## amorphous InGaZnO4, Zn atom (neighbours O at 1.97, 1.99, 2.06 and 2.19 Å; H at 1.68 Å; nearest metal Zn at 2.75 Å; 1.68 Å from the defect) at interstitial H (charge -1; as H on metal; nearest metals Zn at 1.7 Å, Zn at 1.8 Å, In at 2.2 Å, Zn at 2.5 Å and In at 3.2 Å)
r²SCAN results
remark: such values missed their lab check; a learned potential made the glass; usually not the lowest form at this charge
C_Q (e²qQ/h) of ⁶⁷Zn: 22.4 MHz
EFG tensor asymmetry: 0.25